compound	symmetry	system	theory	remark	result
Ge-substituted wurtzite Al$_{0.67}$Sc$_{0.33}$N (cation-site fraction 18.8%) with compensating cation vacancies (cation-site fraction 6.25%)	-	fully relaxed, single Al$_{20}$Sc$_{16}$Ge$_{9}$N$_{48}$ SQS, single domain	DFT-LDA	not checked against measurements	C$_{11}$ 265 GPa; C$_{12}$ 136 GPa; C$_{13}$ 117 GPa; C$_{33}$ 188 GPa; C$_{44}$ 92 GPa
Ru(0001) with an ordered (2×2) adlayer of hcp-site O at θ = 1/4	-	reaction H2O → OH* + H* (dissociative adsorption), cell cross-section 1.01 nm² parallel to the surface	r2SCAN+rVV10	this method missed its lab check on barriers	activation barrier from the adsorbed state 0.78 eV; energy of the transition state above the separated reactants -0.23 eV; reverse barrier height E$_{b}$,rev 0.01 eV
Cu	Fm-3m	solute Si on the (111) surface, unreconstructed, with the B step (close-packed, with a triangular microfacet), on the vicinal (332) surface with terraces 11.7 Å wide, one Si per 7.6 Å of step, with Si as an adatom on the terrace, in an fcc hollow	DFT (PBEsol)	not checked against measurements; on a coarse k-mesh	relative energy ΔE with respect to the preferred terrace adatom site 0.01 eV
bare Ir(111) slab	-	surface Ir atom (bonded to H and 9 Ir, and to Si of the adsorbate; 0.2 Å above the adsorbate-free surface's top heavy atom) beside reacted SiHCl3 (split into Cl2Si (on Ir), H (on Ir) and Cl (on Ir)), adsorbate coverage of 0.98 per nm²	RPBE ΔSCF on r2SCAN+rVV10 geometries	its lab check passed, but had no case like this; other products may be lower	binding energy of the Ir 4f7/2 photoemission line (zero at the Fermi level, calibrated using one measured line) 60.77 eV; ΔBE(Ir 4f7/2) vs. the substrate peak -0.04 eV
dissociative attachment process e + AuF$_{2}$ → F⁻ + AuF in the gas phase	-	-	PBE0-D3(BJ)//ωB97X-D3(BJ)	not checked against measurements; includes a large, rough spin-orbit shift	thermochemical threshold at 0 K -0.12 eV
the reaction Ta(N(CH3)2)3(NH)* → Ta(N(CH3)2)2(NH)* + N(CH3)2* on N-terminated ε-TaN(10-11)	-	-	harmonic transition-state theory on RPBE//rev-vdW-DF2	no saddle was found on the path	log10(k$_{1}$/s⁻¹), forward step, T = 200 °C 9.9; log10(k$_{1}$/s⁻¹), forward step, T = 300 °C 10.7; log10(k$_{1}$/s⁻¹), forward step, T = 400 °C 11.3; 300 °C reverse rate constant per site at unit coverages, log10(k/s⁻¹) -0.2
C	Fd-3m	In on C's site, in its lowest form at each charge	r2SCAN meta-GGA	-	(0/−1) charge transition level above the VBM 1.27 eV; pressure coefficient of ε(0/-1) − E$_{V}$ 2 meV/GPa; d[E$_{C}$ − ε(0/-1)]/dP 3 meV/GPa
gaseous Mo(SiMe3)F5	-	name: pentafluoro(trimethylsilyl)molybdenum	B2GP-PLYP-D3(BJ)//ωB97X-D3(BJ)	not checked against measurements; lacks the spin-orbit correction; the neutral has a lower form	adiabatic EA (anion relaxes to weakly associated fragments) 3.58 eV
unmodified anatase TiO$_{2}$(101)	-	reaction Ti(Me2amd)* + H(Me2amd)(g) → Ti(Me2amd)2* + H* (on O) (Me2amd = N,N'-dimethylacetamidinate) at a top Ti atom (originally bonded to 5 O), simulation cell with a 1.55 nm² cross-section parallel to the surface	HSE06-D3(BJ)//r2SCAN+rVV10	not checked against measurements; a state may be metastable	ligand uptake energy (negative = exothermic) -0.50 eV
Σ3 (111)[1$\bar{1}$0] symmetric tilt grain boundary of CsCl-structured RuAl with substitutional Co on Ru sites	-	boundary loaded with 6.49 solute atoms per nm²	LDA + Landauer transport	the same calculation in r2SCAN missed its lab check on pure metals' clean boundaries; the functionals differ widely on the added resistance; what a magnetic solute adds depends strongly on the functional; the functionals differ on the solute's moment; may not be converged; its magnetic state is unsure	ΔRA relative to the clean boundary -0.54 fΩ m²; resistance-area product 0.950 fΩ m²; average electron reflection coefficient 56.8 %; Landauer conductance per unit area 0.5980 ×10¹⁵ S/m²
clean TiN(100)	-	F atom (in C4F6; bonded to C; F-C 1.30 Å; one of 2 alike) of reacted octafluorocyclobutane (split into C4F6 (on Ti) and 2 × F (on Ti)), adsorbate coverage of 0.86 per nm²	r2SCAN ΔSCF on r2SCAN+rVV10 geometries	not checked against measurements; other products may be lower; a charge-transfer final state, so the main line may lie higher	F 1s BE shift (after adding the work function of the surface without adsorbates, reference: F attached to C in C$_{4}$F$_{8}$ vapor) -2.71 eV; core-hole screening part of the F 1s CLS relative to F bonded to C in an isolated C$_{4}$F$_{8}$ molecule, with the pre-adsorption surface work function added to the binding energy -2.12 eV
BN adsorbed on Al-terminated γ-TiAl(110)	-	-	optB88-vdW//rev-vdW-DF2	the same calculation in rev-vdW-DF2 missed its lab check	E$_{form}$ (ref. BH$_{3}$(g), NH$_{3}$(g), H$_{2}$(g)) -1.51 eV
the gas-phase reaction SiH(NMe2)3 + NH3 → SiH(NH2)(NMe2)2 + HNMe2	-	-	CCSD(T)//PBE0-D3(BJ)	not checked against measurements	ΔrH(298 K) 5.8 kJ mol⁻¹
acid dissociation [TaCl(OH)$_{4}$(H$_{2}$O)] ⇌ [TaOCl(OH)$_{3}$(H$_{2}$O)]⁻ + H⁺ in water	-	-	ωB97M-V/SMD//B3LYP-D4 with 12 explicit outer waters plus a DLPNO-CCSD(T) correction found without them	the same calculation in ωB97M-V/SMD missed its lab check; the method's mean absolute error on like measurements is 1.9 log units	pK_a at 25 °C 0.5
1L-WSe$_{2}$ on 2L-MoSe$_{2}$ (AbA CaC AbA stacking)	-	stacking listed bottom to top, anions in uppercase, layers strained to a common in-plane lattice constant	optB86b-vdW	not checked against measurements	energy of the valence band top measured from the vacuum level above -5.202 eV; CB edge position vs. top vacuum level -4.141 eV
Cu(C$_{3}$H$_{3}$O$_{4}$)(H$_{2}$O)$_{4}$⁺ (aq)	-	square pyramidal, doublet, ligand bound by 1 carboxyl O, protonated at carboxyl O; ligand, in any protonation state: malonate	B3LYP-D4/C-PCM with no outer waters	-	highest ν$_{harm}$ 3813 cm^-1